First-principles data

Formula & Space group & Case & Method & Remark & Result \\
\hline
OH-terminated amorphous Al2O3 (7.2 OH nm⁻²) & - & C atom (bonded to 2 N, and to Al of the surface) of intact adsorbed 1,3-dimethylimidazol-2-ylidene, coverage 0.90 × 10¹⁴ cm⁻² & r2SCAN ΔSCF on r2SCAN+rVV10 geometries & not checked against measurements; one small patch, and a learned potential made the glass; the surface is metastable, as it has a lower form & core-level C 1s binding-energy shift (relative to C bonded to 2 N in gaseous IMe) 1.27 eV; initial-state part of the C 1s shift (relative to C bonded to 2 N in gaseous IMe) 2.17 eV; final-state (screening) part of the C 1s shift (relative to C bonded to 2 N in gaseous IMe) -0.90 eV \\
the aqueous cleavage of the Si-N bond of Si(CH3)(OH)2-NHSiH3 (a cluster model of SiCN) by HF & - & 3 further explicit waters, etchant at 1 mol/L, associative path & r2SCAN-D4/SMD//B3LYP-D4 & this method missed its lab check & Gibbs energy of the reactant complex relative to the separated reactants (25 °C) 21.4 kJ/mol; Gibbs energy of the first transition state relative to the separated reactants (Si-F forms, 25 °C) 44.9 kJ/mol; Gibbs energy of the intermediate relative to the separated reactants (adduct, 25 °C) -2.7 kJ/mol; Gibbs energy of the second transition state relative to the separated reactants (Si-N breaks, 25 °C) 4.6 kJ/mol; Gibbs energy of the product complex relative to the separated reactants (25 °C) -40.0 kJ/mol \\
gallium(III) arsenide & - & gallium vacancy, overall spin moment 3 μB when the defect charge is 0, 2 μB when it is -1 & HSE06 & the spin is unsure; such energies were too low in their lab check & vertical emission energy if radiative (electron capture at charge 0) 0.86 eV; vertical photoionization energy (electron release from charge -1) 1.33 eV; vertical photoionization energy (hole release from charge 0) 0.48 eV \\
amorphous In-Zn mixed oxide with a molar In-to-Zn ratio of 1:1 & - & O atom (bonded to 1 In and 3 Zn at 1.99 to 2.13 Å), undefected host, quenched structure no. 3 & r2SCAN & such values missed their lab check; a learned potential made the glass & quadrupole coupling C_Q of ¹⁷O -2.84 MHz; field-gradient asymmetry η 0.68 \\
substrate-free cubic CeO2 film (Fm-3m fluorite phase, (110) orientation, 8 cation layers) & - & 42 Å² surface cell with 2 O chemisorbed on each side of the slab in a peroxide configuration & r2SCAN+rVV10 & not checked against measurements; rough & energy of a triplet state above the singlet 1.6 eV \\
polar orthorhombic (Pca21) Hf0.5Zr0.5O2 with La on 3.12% of the cation sites, Sc on 3.12% of the cation sites and compensating vacancies on 1.56% of the O sites & - & stress-free, one quasi-random Hf15Zr15LaScO63 cell, uniform polarization reversal through the tetragonal structure & PBEsol & not checked against measurements; the tetragonal structure is distorted & switching barrier 51.6 meV per formula unit; energy of the reversed state relative to the start, with the dopants left in place 23.3 meV per formula unit; spontaneous polarization (half the charge switched along c) 49.1 μC/cm² \\
the gas-phase reaction V(SiMe3)4 → V(SiMe3)3 + SiMe3 & - & - & a collision-limit estimate on ωB97M(2)//PBE0-D3(BJ) & not checked against measurements & log10 of an upper bound on the high-pressure rate constant in s⁻¹ (200 °C) -1.7; log10 of an upper bound on the high-pressure rate constant in s⁻¹ (300 °C) 1.9; log10 of an upper bound on the high-pressure rate constant in s⁻¹ (400 °C) 4.5 \\
β-gallia & C2/m, no. 12 & vacant Ga lattice site, octahedral Ga site, -3 charge state, phonon-carrier scattering neglected, defect concentration 1×10²⁰ cm⁻³, 300 K, RTA & r2SCAN + T-matrix and Boltzmann transport & this method missed its lab check on dopants that give free carriers; the defect's scattering is probably a little low; a lower structure may have been missed; this charge state may not be the stable one & phonon frequency (below which 50% of the heat is carried) 1.9 THz; phonon mean free path (below which 50% of the heat is carried) 75 nm \\
gallium(III) nitride & - & substitutional sodium on the gallium site, charge 0, spin 1, about Cs symmetry, nucleus: Na with 4 N at 2.18 to 2.25 Å, part of the defect, 2.25 Å from the atom with the most spin & r2SCAN on HSE06 geometries & - & quadrupole coupling eQVzz/h of ²³Na -4.76 MHz; net spin on the atom (in its Voronoi cell) 0.043 electrons \\
hydroxyl-covered monoclinic ZrO2(-111) with a bridging OH density of 4.5 × 10¹⁴ cm⁻² & - & surface O atom (bonded to 3 Zr, and to B of the adsorbate; 0.8 Å below the adsorbate-free surface's top heavy atom) beside reacted B2H6 (rearranged), coverage 0.75 × 10¹⁴ cm⁻² & r2SCAN+rVV10 & other products may be lower & shortest bond length O-Zr 2.30 Å; longest bond length O-Zr 2.35 Å; bond length O-B (to the adsorbate) 1.46 Å \\
monoclinic HfO2 & P21/c & Nb on Hf's site, net spin 0 μB at charge +1 and 1 μB at charge 0 & DD-r2SCAN + one-dimensional multiphonon theory with HSE06 coupling & other routes probably dominate; such values missed their lab check badly, and real capture can be far faster & direct multiphonon capture cross-section at 300 K (electron capture at charge +1) 4.1e-18 cm² \\
amorphous Al2O3 between TiN(001) electrodes with 5.2 more O per nm² & - & Al atom (bonded to 4 O at 1.75 to 1.92 Å; 2.8 Å from the defect's centre; 3.3 Å into the amorphous Al2O3 from the electrode's outer plane) at an O vacancy (1.9 Å into the amorphous Al2O3 from the electrode's outer plane) in a stack & r2SCAN ΔSCF & atoms' shifts narrowly missed their lab check; one small model of the interface; the stack has a lower, rebuilt form; the frozen core made Al's shifts 12% off in test molecules & core-level Al 2p binding-energy shift (relative to the same atom without the defect) 0.63 eV \\
diamond cubic Si & Fd-3m & interstitial Ge, net spin 0 μB at charge 0 and 1 μB at charge -1 & HISS & such values missed their lab check & vertical photoionization energy (electron release from charge -1) 0.09 eV; vertical emission energy if radiative (hole capture at charge -1) 1.32 eV \\
gaseous Bi(SiH3)2 & - & name: bis(silyl)bismuth & ωB97X-D3(BJ) & - & Bi-Si distance (center to ligand) 2.599 Å; Si-Bi-Si angle 84 degrees \\
an isolated pair of neutral Co and Ir atoms & - & lowest electronic state found, spin-unrestricted & scalar-relativistic r2SCAN & spin-contaminated, so the true ground state's may differ & net number of unpaired spins (0.6 Å apart) 2 \\
gas-phase dissociative ionization e⁻ + Si(O)MeCl → Si(O)Me + Cl⁺ + 2 e⁻ & - & - & PBE0-D3(BJ)//ωB97X-D3(BJ) & not checked against measurements & thermochemical threshold energy at 0 K 17.48 eV \\